Relaxed structures from a DFT study of SiH2Cl2 adsorbed on Co/Si-terminated CoSi(100) precovered with 4.3 PF3 per nm²

They can include metastable forms and reference structures, such as a clean host or a free molecule. Learned potentials proposed many of the starting structures, and made any amorphous part.

A slab (Cl2Co48F15H2P5Si49), relaxed in rev-vdW-DF2 with the first 48 atoms held:
121
Lattice="12.4992 0 0 -3.1248 9.3744 0 0 0 27.5" pbc="T T F"
Co 0 2.219 6
Co 6.25 2.219 6
Co 3.125 5.344 6
Co 9.374 5.344 6
Co 0 8.469 6
Co 6.25 8.469 6
Si 0.983 0 6.055
Si 7.232 0 6.055
Si 4.107 3.125 6.055
Si 10.357 3.125 6.055
Si 0.983 6.25 6.055
Si 7.232 6.25 6.055
Si 4.687 0.58 6.874
Si 10.937 0.58 6.874
Co 2.468 1.562 6.929
Co 8.718 1.562 6.929
Si 1.562 3.704 6.874
Si 7.812 3.704 6.874
Co -0.657 4.687 6.929
Co 5.593 4.687 6.929
Si -1.562 6.829 6.874
Si 4.687 6.829 6.874
Co 2.468 7.812 6.929
Co 8.718 7.812 6.929
Co 4.687 2.468 8.21
Co 10.937 2.468 8.21
Co 1.562 5.593 8.21
Co 7.812 5.593 8.21
Co -1.562 8.718 8.21
Co 4.687 8.718 8.21
Si 0.58 1.562 8.264
Si 6.829 1.562 8.264
Si 3.704 4.687 8.264
Si 9.954 4.687 8.264
Si 0.58 7.812 8.264
Si 6.829 7.812 8.264
Co 5.344 0 9.138
Co 11.594 0 9.138
Si 3.125 0.983 9.084
Si 9.374 0.983 9.084
Co 2.219 3.125 9.138
Co 8.469 3.125 9.138
Si 0 4.107 9.084
Si 6.25 4.107 9.084
Co -0.906 6.25 9.138
Co 5.344 6.25 9.138
Si 3.125 7.232 9.084
Si 9.374 7.232 9.084
Co 0.017 2.221 10.42
Co 6.261 2.219 10.423
Co 3.14 5.345 10.422
Co 9.388 5.344 10.418
Co 0.019 8.472 10.42
Co 6.259 8.471 10.421
Si 0.991 0.008 10.489
Si 7.233 0.011 10.498
Si 4.113 3.124 10.499
Si 10.361 3.128 10.486
Si 0.989 6.257 10.488
Si 7.234 6.252 10.487
Si 4.707 0.556 11.314
Si 10.95 0.57 11.287
Si 1.581 3.693 11.294
Si 7.819 3.684 11.298
Co -0.661 4.691 11.333
Si -1.544 6.818 11.287
Si 4.709 6.817 11.291
Co 2.464 7.81 11.347
Co 8.709 7.819 11.327
Co 2.466 1.567 11.351
Co 8.707 1.571 11.35
Co 5.586 4.683 11.351
Co 4.731 2.425 12.616
Co 10.982 2.439 12.592
Co 1.597 5.566 12.597
Co 7.843 5.558 12.588
Co -1.517 8.685 12.596
Co 4.726 8.7 12.605
Si 9.968 4.62 12.846
Si 0.598 1.491 12.871
Si 6.848 1.49 12.939
Si 3.726 4.606 12.893
Si 0.589 7.731 12.898
Si 6.843 7.746 12.866
Si 3.189 0.891 13.447
Si 9.455 0.889 13.422
Si 0.064 4.007 13.411
Si 3.224 7.107 13.404
Si 9.426 7.137 13.391
Si 6.318 3.996 13.457
Co 5.369 6.12 13.549
Co 8.48 9.25 13.544
Co 2.219 3.007 13.565
Co 8.502 3.016 13.576
Co -0.924 6.106 13.557
Co 2.22 9.201 13.597
H 8.92 3.822 14.786
P 11.863 0.1 15.581
P 2.251 3.342 15.609
P -1.114 6.188 15.616
P 5.65 6.363 15.583
P 2.161 8.955 15.66
Si 8.273 2.503 15.797
F 0.836 0.139 16.147
H 8.492 1.066 16.107
F 2.21 4.847 16.077
F 11.329 1.424 16.249
F 7.047 5.998 16.211
F 9.904 6.194 16.186
F 2 7.472 16.203
F 5.531 7.828 16.162
Cl 6.283 2.931 16.316
F -0.615 7.439 16.429
F 4.122 0.241 16.495
F 1.086 2.816 16.526
F 3.444 2.875 16.518
F -0.53 5.076 16.564
F 8.15 8.469 16.637
F 3.346 9.326 16.627
F 4.733 5.659 16.65
Cl 9.323 3.417 17.34

A slab (Cl2Co48F15H2P5Si49), relaxed in rev-vdW-DF2 with the first 48 atoms held:
121
Lattice="12.4992 0 0 -3.1248 9.3744 0 0 0 27.5" pbc="T T F"
Co 0 2.219 6
Co 6.25 2.219 6
Co 3.125 5.344 6
Co 9.374 5.344 6
Co 0 8.469 6
Co 6.25 8.469 6
Si 0.983 0 6.055
Si 7.232 0 6.055
Si 4.107 3.125 6.055
Si 10.357 3.125 6.055
Si 0.983 6.25 6.055
Si 7.232 6.25 6.055
Si 4.687 0.58 6.874
Si 10.937 0.58 6.874
Co 2.468 1.562 6.929
Co 8.718 1.562 6.929
Si 1.562 3.704 6.874
Si 7.812 3.704 6.874
Co -0.657 4.687 6.929
Co 5.593 4.687 6.929
Si -1.562 6.829 6.874
Si 4.687 6.829 6.874
Co 2.468 7.812 6.929
Co 8.718 7.812 6.929
Co 4.687 2.468 8.21
Co 10.937 2.468 8.21
Co 1.562 5.593 8.21
Co 7.812 5.593 8.21
Co -1.562 8.718 8.21
Co 4.687 8.718 8.21
Si 0.58 1.562 8.264
Si 6.829 1.562 8.264
Si 3.704 4.687 8.264
Si 9.954 4.687 8.264
Si 0.58 7.812 8.264
Si 6.829 7.812 8.264
Co 5.344 0 9.138
Co 11.594 0 9.138
Si 3.125 0.983 9.084
Si 9.374 0.983 9.084
Co 2.219 3.125 9.138
Co 8.469 3.125 9.138
Si 0 4.107 9.084
Si 6.25 4.107 9.084
Co -0.906 6.25 9.138
Co 5.344 6.25 9.138
Si 3.125 7.232 9.084
Si 9.374 7.232 9.084
Co 0.017 2.219 10.419
Co 6.263 2.219 10.424
Co 3.141 5.349 10.422
Co 9.383 5.34 10.42
Co 0.017 8.47 10.418
Co 6.263 8.472 10.422
Si 0.991 0.002 10.487
Si 7.234 0.01 10.489
Si 4.115 3.133 10.496
Si 10.359 3.128 10.486
Si 7.234 6.246 10.495
Si 0.988 6.256 10.489
Si 4.705 0.561 11.306
Si 10.957 0.567 11.289
Co 2.468 1.567 11.336
Si 1.586 3.696 11.289
Si 7.815 3.682 11.309
Co -0.661 4.688 11.331
Si -1.549 6.811 11.291
Si 4.705 6.821 11.292
Co 2.458 7.814 11.347
Co 8.713 7.811 11.34
Co 8.71 1.568 11.353
Co 5.585 4.69 11.356
Co 4.729 2.439 12.605
Co 10.98 2.439 12.59
Co 7.84 5.545 12.607
Co 1.604 5.567 12.599
Co -1.517 8.679 12.593
Co 4.719 8.707 12.593
Si 6.848 7.758 12.846
Si 0.601 1.49 12.858
Si 6.834 1.493 12.892
Si 3.732 4.621 12.91
Si 9.958 4.609 12.857
Si 0.587 7.728 12.889
Si 3.188 0.888 13.415
Si 9.469 0.874 13.423
Si 0.077 3.997 13.394
Si 3.219 7.122 13.41
Si 9.438 7.13 13.424
Si 6.292 4.023 13.503
Co 5.364 6.171 13.548
Co 8.498 9.249 13.55
Co 2.223 2.997 13.551
Co 8.496 2.986 13.59
Co -0.919 6.093 13.555
Co 2.2 9.211 13.609
H 8.949 3.685 14.852
P 11.906 0.182 15.578
P 2.285 3.179 15.61
P -0.944 5.958 15.616
P 5.735 6.567 15.555
Si 7.929 2.395 15.677
P 1.974 8.919 15.659
H 7.666 0.947 15.886
Cl 5.991 3.294 15.999
F 5.678 8.086 16.01
F 0.888 0.37 16.098
F 7.173 6.223 16.113
F 0.487 8.649 16.145
F 11.286 1.489 16.208
F 2.86 4.514 16.218
F 10.916 4.661 16.247
F 2.645 7.643 16.325
F 0.944 3.151 16.443
F 3.101 2.172 16.511
F 0.392 5.948 16.452
F -1.746 7.001 16.489
F 8.316 8.557 16.697
F 5.457 0.541 16.827
F 4.908 6 16.763
Cl 8.843 2.919 17.46

A slab (Cl2Co48F15H2P5Si49), relaxed in rev-vdW-DF2 with the first 48 atoms held:
121
Lattice="12.4992 0 0 -3.1248 9.3744 0 0 0 27.5" pbc="T T F"
Co 0 2.219 6
Co 6.25 2.219 6
Co 3.125 5.344 6
Co 9.374 5.344 6
Co 0 8.469 6
Co 6.25 8.469 6
Si 0.983 0 6.055
Si 7.232 0 6.055
Si 4.107 3.125 6.055
Si 10.357 3.125 6.055
Si 0.983 6.25 6.055
Si 7.232 6.25 6.055
Si 4.687 0.58 6.874
Si 10.937 0.58 6.874
Co 2.468 1.562 6.929
Co 8.718 1.562 6.929
Si 1.562 3.704 6.874
Si 7.812 3.704 6.874
Co -0.657 4.687 6.929
Co 5.593 4.687 6.929
Si -1.562 6.829 6.874
Si 4.687 6.829 6.874
Co 2.468 7.812 6.929
Co 8.718 7.812 6.929
Co 4.687 2.468 8.21
Co 10.937 2.468 8.21
Co 1.562 5.593 8.21
Co 7.812 5.593 8.21
Co -1.562 8.718 8.21
Co 4.687 8.718 8.21
Si 0.58 1.562 8.264
Si 6.829 1.562 8.264
Si 3.704 4.687 8.264
Si 9.954 4.687 8.264
Si 0.58 7.812 8.264
Si 6.829 7.812 8.264
Co 5.344 0 9.138
Co 11.594 0 9.138
Si 3.125 0.983 9.084
Si 9.374 0.983 9.084
Co 2.219 3.125 9.138
Co 8.469 3.125 9.138
Si 0 4.107 9.084
Si 6.25 4.107 9.084
Co -0.906 6.25 9.138
Co 5.344 6.25 9.138
Si 3.125 7.232 9.084
Si 9.374 7.232 9.084
Co 0.015 2.219 10.416
Co 6.264 2.224 10.422
Co 3.142 5.346 10.419
Co 9.385 5.348 10.423
Co 0.015 8.469 10.421
Co 6.265 8.465 10.422
Si 7.24 0 10.491
Si 4.112 3.136 10.49
Si 10.362 3.136 10.486
Si 0.989 6.253 10.491
Si 7.234 6.256 10.5
Si -2.139 9.373 10.489
Si 4.707 0.573 11.286
Si 10.956 0.559 11.294
Co 2.463 1.561 11.335
Co 8.713 1.565 11.332
Si 1.577 3.688 11.296
Si 7.833 3.695 11.296
Co -0.664 4.695 11.342
Si -1.551 6.816 11.297
Si 4.706 6.807 11.31
Co 2.466 7.82 11.34
Co 5.587 4.688 11.356
Co 8.711 7.81 11.357
Co 4.724 2.446 12.595
Co 10.979 2.447 12.58
Co 1.607 5.557 12.598
Co 7.846 5.566 12.612
Co -1.526 8.686 12.596
Co 4.733 8.681 12.609
Si 0.584 1.497 12.848
Si 6.851 1.497 12.867
Si 3.709 4.603 12.898
Si 9.969 4.63 12.896
Si 0.601 7.746 12.865
Si 6.845 7.721 12.916
Si 3.208 0.869 13.4
Si 9.455 0.875 13.39
Si 0.063 4.02 13.427
Si 6.346 3.991 13.43
Si 3.179 7.147 13.423
Si 9.452 7.126 13.461
Co 2.204 2.963 13.566
Co 8.496 2.989 13.556
Co -0.879 6.139 13.557
Co 5.317 6.087 13.612
Co 2.231 9.267 13.55
Co 8.485 9.256 13.568
H 12.263 0.381 14.844
P 5.546 0.195 15.589
P 2.159 2.779 15.627
P 8.886 2.956 15.593
P -0.579 6.461 15.584
P 5.059 5.861 15.669
Si 7.889 8.824 15.723
H 6.412 8.806 15.857
F 10.404 3.073 16.016
F 5.852 1.665 16.083
F 0.906 6.477 16.121
F 1.732 1.377 16.217
F 3.556 5.676 16.151
Cl 8.511 6.87 16.228
F -1.029 7.847 16.186
F 5.664 4.593 16.393
F 3.547 8.83 16.409
F 8.537 1.682 16.46
F 3.452 2.96 16.505
F 1.178 3.666 16.492
F 8.309 4.021 16.594
F 1.225 9.29 16.575
F -1.187 5.531 16.697
F 5.451 6.906 16.779
Cl 11.583 0.525 17.405

A slab (Cl2Co48F15H2P5Si49), relaxed in rev-vdW-DF2 with the first 48 atoms held:
121
Lattice="12.4992 0 0 -3.1248 9.3744 0 0 0 27.5" pbc="T T F"
Co 0 2.219 6
Co 6.25 2.219 6
Co 3.125 5.344 6
Co 9.374 5.344 6
Co 0 8.469 6
Co 6.25 8.469 6
Si 0.983 0 6.055
Si 7.232 0 6.055
Si 4.107 3.125 6.055
Si 10.357 3.125 6.055
Si 0.983 6.25 6.055
Si 7.232 6.25 6.055
Si 4.687 0.58 6.874
Si 10.937 0.58 6.874
Co 2.468 1.562 6.929
Co 8.718 1.562 6.929
Si 1.562 3.704 6.874
Si 7.812 3.704 6.874
Co -0.657 4.687 6.929
Co 5.593 4.687 6.929
Si -1.562 6.829 6.874
Si 4.687 6.829 6.874
Co 2.468 7.812 6.929
Co 8.718 7.812 6.929
Co 4.687 2.468 8.21
Co 10.937 2.468 8.21
Co 1.562 5.593 8.21
Co 7.812 5.593 8.21
Co -1.562 8.718 8.21
Co 4.687 8.718 8.21
Si 0.58 1.562 8.264
Si 6.829 1.562 8.264
Si 3.704 4.687 8.264
Si 9.954 4.687 8.264
Si 0.58 7.812 8.264
Si 6.829 7.812 8.264
Co 5.344 0 9.138
Co 11.594 0 9.138
Si 3.125 0.983 9.084
Si 9.374 0.983 9.084
Co 2.219 3.125 9.138
Co 8.469 3.125 9.138
Si 0 4.107 9.084
Si 6.25 4.107 9.084
Co -0.906 6.25 9.138
Co 5.344 6.25 9.138
Si 3.125 7.232 9.084
Si 9.374 7.232 9.084
Co 0.018 2.215 10.418
Co 6.267 2.226 10.421
Co 3.142 5.344 10.42
Co 9.384 5.348 10.422
Co 0.013 8.471 10.42
Co 6.263 8.467 10.419
Si 0.984 0 10.494
Si 7.238 0.008 10.495
Si 4.115 3.132 10.492
Si 10.362 3.126 10.484
Si 0.987 6.256 10.488
Si 7.233 6.261 10.493
Si 4.709 0.574 11.289
Si 10.942 0.56 11.299
Co 2.468 1.563 11.339
Co 8.709 1.568 11.347
Si 1.587 3.688 11.291
Si 7.826 3.693 11.3
Co -0.658 4.688 11.331
Si -1.549 6.818 11.297
Si 4.705 6.813 11.3
Co 2.457 7.822 11.331
Co 5.584 4.689 11.353
Co 8.708 7.815 11.359
Co 4.741 2.444 12.604
Co 10.976 2.437 12.582
Co 1.603 5.56 12.594
Co 7.837 5.573 12.598
Co -1.526 8.682 12.605
Co 4.727 8.681 12.603
Si 9.965 4.654 12.816
Si 0.591 1.487 12.86
Si 6.874 1.507 12.916
Si 3.711 4.608 12.895
Si 0.592 7.738 12.888
Si 6.838 7.731 12.914
Si 3.204 0.869 13.403
Si 9.434 0.882 13.448
Si 0.08 3.99 13.4
Si 6.329 4.008 13.438
Si 3.169 7.143 13.398
Si 9.444 7.137 13.468
Co 2.229 9.266 13.548
Co 2.224 2.972 13.569
Co 8.538 3.029 13.575
Co -0.891 6.107 13.554
Co 5.322 6.105 13.588
Co 8.47 9.262 13.563
H 9.501 3.287 14.717
P 5.517 0.172 15.586
P 11.853 0.268 15.579
P 2.422 2.992 15.635
P -0.576 6.06 15.605
P 5.143 6.402 15.645
Si 8.055 3.529 15.746
F 11.667 1.765 16.048
H 6.591 3.515 16.001
F 5.293 1.635 16.142
F 0.924 6.124 16.096
F 0.779 0.033 16.197
F 3.666 6.622 16.198
F 5.792 7.705 16.231
F 3.574 3.858 16.275
Cl 8.549 5.504 16.297
F 3.764 9.308 16.316
F 2.722 1.661 16.429
F -1.021 4.798 16.439
F 1.258 3.485 16.57
F -1.146 7.16 16.571
F 1.456 8.79 16.599
F 7.908 8.96 16.729
F 5.585 5.432 16.799
Cl 8.805 2.322 17.252

A slab (Cl2Co48F15H2P5Si49), relaxed in rev-vdW-DF2 with the first 48 atoms held:
121
Lattice="12.4992 0 0 -3.1248 9.3744 0 0 0 27.5" pbc="T T F"
Co 0 2.219 6
Co 6.25 2.219 6
Co 3.125 5.344 6
Co 9.374 5.344 6
Co 0 8.469 6
Co 6.25 8.469 6
Si 0.983 0 6.055
Si 7.232 0 6.055
Si 4.107 3.125 6.055
Si 10.357 3.125 6.055
Si 0.983 6.25 6.055
Si 7.232 6.25 6.055
Si 4.687 0.58 6.874
Si 10.937 0.58 6.874
Co 2.468 1.562 6.929
Co 8.718 1.562 6.929
Si 1.562 3.704 6.874
Si 7.812 3.704 6.874
Co -0.657 4.687 6.929
Co 5.593 4.687 6.929
Si -1.562 6.829 6.874
Si 4.687 6.829 6.874
Co 2.468 7.812 6.929
Co 8.718 7.812 6.929
Co 4.687 2.468 8.21
Co 10.937 2.468 8.21
Co 1.562 5.593 8.21
Co 7.812 5.593 8.21
Co -1.562 8.718 8.21
Co 4.687 8.718 8.21
Si 0.58 1.562 8.264
Si 6.829 1.562 8.264
Si 3.704 4.687 8.264
Si 9.954 4.687 8.264
Si 0.58 7.812 8.264
Si 6.829 7.812 8.264
Co 5.344 0 9.138
Co 11.594 0 9.138
Si 3.125 0.983 9.084
Si 9.374 0.983 9.084
Co 2.219 3.125 9.138
Co 8.469 3.125 9.138
Si 0 4.107 9.084
Si 6.25 4.107 9.084
Co -0.906 6.25 9.138
Co 5.344 6.25 9.138
Si 3.125 7.232 9.084
Si 9.374 7.232 9.084
Co 0.015 2.22 10.418
Co 6.262 2.211 10.415
Co 3.143 5.349 10.425
Co 9.386 5.35 10.425
Co 0.015 8.472 10.422
Co 6.264 8.469 10.421
Si 0.986 0.009 10.49
Si 7.237 0.001 10.495
Si 4.108 3.129 10.485
Si 10.362 3.13 10.49
Si 0.991 6.257 10.493
Si 7.233 6.25 10.493
Si 4.706 0.571 11.292
Si 10.956 0.564 11.299
Co 2.459 1.565 11.342
Co 8.714 1.572 11.335
Si 1.577 3.688 11.3
Si 7.82 3.696 11.302
Co -0.667 4.692 11.34
Co 5.608 4.654 11.301
Si -1.541 6.822 11.292
Si 4.699 6.806 11.306
Co 8.713 7.812 11.346
Co 2.47 7.813 11.359
Co 10.986 2.436 12.599
Co 4.727 2.459 12.589
Co 1.601 5.561 12.592
Co 7.851 5.578 12.611
Co -1.523 8.699 12.597
Co 4.738 8.712 12.606
Si 0.593 1.486 12.903
Si 6.846 1.526 12.862
Si 3.72 4.635 12.881
Si 9.977 4.623 12.866
Si 0.607 7.748 12.864
Si 6.846 7.753 12.877
Si 3.21 0.884 13.415
Si 9.441 0.902 13.419
Si 0.07 4.018 13.426
Si 6.314 4.044 13.443
Co 5.323 6.168 13.424
Si 9.467 7.123 13.419
Si 3.218 7.149 13.478
Co 2.233 9.285 13.543
Co 2.224 2.988 13.558
Co 8.496 3.014 13.556
Co -0.879 6.14 13.557
Co 8.471 9.225 13.572
P 5.668 0.217 15.566
P 2.342 3.054 15.62
P 8.801 3.302 15.584
P -0.572 6.46 15.579
P 8.401 9.175 15.637
F 5.505 1.697 16.106
F 10.264 3.094 16.148
F 0.896 6.29 16.143
F -0.856 7.909 16.147
F 8.534 4.743 16.175
F 3.972 9.297 16.164
F 3.402 4.005 16.304
F 10.152 0.105 16.37
F 8.728 7.84 16.426
F -0.065 0.772 16.487
F 2.67 1.75 16.455
F 1.08 3.5 16.466
F 8.045 2.49 16.7
F -1.318 5.654 16.704
F 1.693 8.885 16.683
Cl 4.124 6.669 18.078
H 2.281 4.599 18.913
Si 2.745 5.915 19.407
Cl 1.121 7.168 19.537
H 3.386 5.843 20.74

A slab (Cl2Co48F15H2P5Si49), relaxed in rev-vdW-DF2 with the first 48 atoms held:
121
Lattice="12.4992 0 0 -3.1248 9.3744 0 0 0 27.5" pbc="T T F"
Co 0 2.219 6
Co 6.25 2.219 6
Co 3.125 5.344 6
Co 9.374 5.344 6
Co 0 8.469 6
Co 6.25 8.469 6
Si 0.983 0 6.055
Si 7.232 0 6.055
Si 4.107 3.125 6.055
Si 10.357 3.125 6.055
Si 0.983 6.25 6.055
Si 7.232 6.25 6.055
Si 4.687 0.58 6.874
Si 10.937 0.58 6.874
Co 2.468 1.562 6.929
Co 8.718 1.562 6.929
Si 1.562 3.704 6.874
Si 7.812 3.704 6.874
Co -0.657 4.687 6.929
Co 5.593 4.687 6.929
Si -1.562 6.829 6.874
Si 4.687 6.829 6.874
Co 2.468 7.812 6.929
Co 8.718 7.812 6.929
Co 4.687 2.468 8.21
Co 10.937 2.468 8.21
Co 1.562 5.593 8.21
Co 7.812 5.593 8.21
Co -1.562 8.718 8.21
Co 4.687 8.718 8.21
Si 0.58 1.562 8.264
Si 6.829 1.562 8.264
Si 3.704 4.687 8.264
Si 9.954 4.687 8.264
Si 0.58 7.812 8.264
Si 6.829 7.812 8.264
Co 5.344 0 9.138
Co 11.594 0 9.138
Si 3.125 0.983 9.084
Si 9.374 0.983 9.084
Co 2.219 3.125 9.138
Co 8.469 3.125 9.138
Si 0 4.107 9.084
Si 6.25 4.107 9.084
Co -0.906 6.25 9.138
Co 5.344 6.25 9.138
Si 3.125 7.232 9.084
Si 9.374 7.232 9.084
Co 0.014 2.219 10.421
Co 6.265 2.224 10.422
Co 3.14 5.346 10.418
Co 9.386 5.335 10.415
Co 0.011 8.474 10.425
Co 6.268 8.473 10.425
Si 0.984 0 10.493
Si 7.241 0.007 10.492
Si 4.112 3.135 10.49
Si 10.361 3.126 10.496
Si 0.987 6.255 10.49
Si 7.233 6.252 10.486
Si 4.708 0.573 11.29
Si 10.949 0.556 11.305
Co 2.463 1.562 11.344
Si 1.583 3.689 11.298
Si 7.83 3.695 11.295
Co -0.661 4.696 11.335
Co 5.584 4.691 11.345
Si -1.555 6.819 11.302
Si 4.701 6.813 11.302
Co 2.457 7.817 11.34
Co 8.733 7.778 11.301
Co 8.718 1.563 11.359
Co 4.727 2.45 12.596
Co 10.987 2.462 12.606
Co 1.613 5.561 12.599
Co 7.852 5.581 12.593
Co -1.524 8.702 12.611
Co 4.724 8.686 12.592
Si 0.597 1.503 12.877
Si 6.855 1.499 12.865
Si 3.72 4.613 12.907
Si 9.969 4.648 12.867
Si 0.602 7.745 12.866
Si 6.845 7.758 12.878
Si 3.216 0.874 13.414
Si 0.069 4.025 13.418
Si 6.333 4.012 13.423
Si 3.194 7.144 13.427
Si 9.439 7.167 13.442
Co 8.448 9.291 13.421
Si 9.468 0.893 13.472
Co 8.481 3.029 13.547
Co 2.223 2.976 13.569
Co -0.878 6.135 13.555
Co 5.35 6.118 13.565
Co 2.242 9.265 13.554
P 5.64 0.216 15.577
P 2.167 2.914 15.634
P 8.8 3.289 15.576
P 5.454 6.219 15.631
P -0.58 6.406 15.587
F 5.371 1.675 16.125
F 8.679 4.758 16.15
F 0.891 6.243 16.142
F 7.085 0.019 16.185
F 10.222 2.933 16.165
F -0.901 7.826 16.204
F 6.439 7.249 16.315
F 2.408 1.546 16.398
F 0.819 3.299 16.379
F 3.144 3.81 16.486
F 5.862 4.949 16.481
F 4.155 6.588 16.456
F 7.938 2.578 16.683
F -1.3 5.544 16.687
F 1.718 8.812 16.686
H 12.069 1.237 18.055
Si -0.374 1.832 19.412
Cl 10.853 3.445 19.476
Cl 1.554 2.449 19.775
H 11.733 0.879 20.475

A slab (Cl2Co48F15H2P5Si49), relaxed in rev-vdW-DF2 with the first 48 atoms held:
121
Lattice="12.4992 0 0 -3.1248 9.3744 0 0 0 27.5" pbc="T T F"
Co 0 2.219 6
Co 6.25 2.219 6
Co 3.125 5.344 6
Co 9.374 5.344 6
Co 0 8.469 6
Co 6.25 8.469 6
Si 0.983 0 6.055
Si 7.232 0 6.055
Si 4.107 3.125 6.055
Si 10.357 3.125 6.055
Si 0.983 6.25 6.055
Si 7.232 6.25 6.055
Si 4.687 0.58 6.874
Si 10.937 0.58 6.874
Co 2.468 1.562 6.929
Co 8.718 1.562 6.929
Si 1.562 3.704 6.874
Si 7.812 3.704 6.874
Co -0.657 4.687 6.929
Co 5.593 4.687 6.929
Si -1.562 6.829 6.874
Si 4.687 6.829 6.874
Co 2.468 7.812 6.929
Co 8.718 7.812 6.929
Co 4.687 2.468 8.21
Co 10.937 2.468 8.21
Co 1.562 5.593 8.21
Co 7.812 5.593 8.21
Co -1.562 8.718 8.21
Co 4.687 8.718 8.21
Si 0.58 1.562 8.264
Si 6.829 1.562 8.264
Si 3.704 4.687 8.264
Si 9.954 4.687 8.264
Si 0.58 7.812 8.264
Si 6.829 7.812 8.264
Co 5.344 0 9.138
Co 11.594 0 9.138
Si 3.125 0.983 9.084
Si 9.374 0.983 9.084
Co 2.219 3.125 9.138
Co 8.469 3.125 9.138
Si 0 4.107 9.084
Si 6.25 4.107 9.084
Co -0.906 6.25 9.138
Co 5.344 6.25 9.138
Si 3.125 7.232 9.084
Si 9.374 7.232 9.084
Co 0.014 2.231 10.423
Co 6.27 2.216 10.42
Co 3.132 5.344 10.423
Co 9.397 5.343 10.432
Co 0.016 8.463 10.415
Co 6.261 8.476 10.422
Si 0.987 0.01 10.476
Si 7.237 0.008 10.491
Si 4.114 3.124 10.485
Si 10.364 3.145 10.503
Si 0.981 6.24 10.502
Si 7.24 6.253 10.485
Si 4.709 0.55 11.297
Si 10.952 0.586 11.29
Co 2.466 1.561 11.329
Si 1.577 3.693 11.297
Si 7.833 3.681 11.305
Co 5.587 4.69 11.328
Si -1.557 6.81 11.301
Si 4.707 6.82 11.286
Co 2.472 7.8 11.341
Co 8.698 7.831 11.328
Co 8.708 1.567 11.353
Co -0.661 4.692 11.407
Co 4.736 2.42 12.587
Co 10.964 2.455 12.603
Co 1.592 5.555 12.624
Co 7.847 5.554 12.591
Co -1.531 8.692 12.565
Co 4.72 8.691 12.601
Si 3.729 4.62 12.845
Si 0.594 7.739 12.817
Si 0.597 1.513 12.864
Si 6.831 1.465 12.899
Si 9.957 4.634 12.923
Si 6.846 7.752 12.861
Si 3.189 0.871 13.413
Si 9.458 0.874 13.417
Si 6.302 4.011 13.404
Si 3.219 7.098 13.416
Si 9.397 7.163 13.409
Co 2.278 2.992 13.521
Si 0.1 3.997 13.549
Co 5.371 6.13 13.543
Co 8.434 2.958 13.62
Co -0.944 6.222 13.612
Co 2.205 9.19 13.586
Co 8.482 9.276 13.564
H -0.422 3.52 15.035
P 2.67 3.271 15.525
P 11.859 0.218 15.594
Si -1.023 4.999 15.62
P 5.746 6.368 15.563
P 2.136 8.943 15.649
P 8.127 2.724 15.67
H 10.083 4.576 15.766
Cl -1 7.167 15.764
F 6.615 2.582 16.114
F 4.123 2.987 16.056
F 2.538 4.747 16.068
F 7.23 6.139 16.062
F 0.822 0.252 16.183
F 11.389 1.598 16.216
F 2.021 7.469 16.227
F 5.514 7.795 16.195
F 8.69 1.437 16.398
F 4.066 0.199 16.477
F 6.429 0.018 16.6
F 1.902 2.538 16.682
F 5.039 5.533 16.695
F 8.101 8.657 16.69
F 8.496 3.748 16.819
Cl -0.123 4.651 17.449
